Computed values

TaNbW2S4Se4 [P-6m2] (+1.6% biaxial strain in the (0001) plane) was studied in PBE+D3(BJ), where its relative change in the (0001) interplanar spacing equals -0.370 %. BAlSb2 [R3m] (-1% (0001) biaxial strain) was studied in GGA-PBE, where its relative change in the (0001) interplanar spacing equals 0.406 %. MgZnSn2O6 [R3] (+1.2% (0001) biaxial strain) was studied in GGA-PBEsol, where its relative change in the (0001) interplanar spacing equals -0.943 %. Within GGA-PBE, BaAlGe [P-6m2] (+1.5% (0001) biaxial strain) is found to have a relative change in the (0001) interplanar spacing of -0.859 %. Within GGA-PBE, Zr2AlN [P63/mmc] (+2% (0001) biaxial strain) is found to have a relative change in the (0001) interplanar spacing of -1.361 %. WAlN2 [P3m1] (+1.5% (0001) biaxial strain) was studied in GGA-PBE, where its relative change in the (0001) interplanar spacing equals -0.839 %. Cu6ZnGe [P-6m2] (+1.6% (0001) biaxial strain) was studied in GGA-PBEsol, where its relative change in the (0001) interplanar spacing equals -1.118 %. Within GGA-PBEsol, SiO2 [P6222] (+1.5% (0001) biaxial strain) is found to have a relative change in the (0001) interplanar spacing of -1.827 %. PbZnS2 [R-3m] (-3% (0001) biaxial strain) was studied in rev-vdW-DF2, where its relative change in the (0001) interplanar spacing equals 3.345 %. Within GGA-PBE, YInAl2O6 [R32] (-3% (0001) biaxial strain) is found to have a relative change in the (0001) interplanar spacing of 1.706 %. Within GGA-PBEsol, TaMnB4 [R3m] (-1% (0001) biaxial strain) is found to have a relative change in the (0001) interplanar spacing of 0.539 %. wurtzite AlSb [P63mc] (+0.8% (0001) biaxial strain) was studied in GGA-PBEsol, where its relative change in the (0001) interplanar spacing equals -0.391 %.